According to HSE06, as a correction to r2SCAN+rVV10, the (100) surface of BaH$_2$S$_4$ (P2$_1$) (remark: about 0.6 eV more on a face of like energy) has an ionisation energy by HSE06 at the most stable face of 5.14 eV and an electron affinity by HSE06 of 2.68 eV. At the r2SCAN+rVV10 level, CsAg2VSeS3 (Ama2) shows a shear modulus of 5 GPa and a Young's modulus of 13 GPa.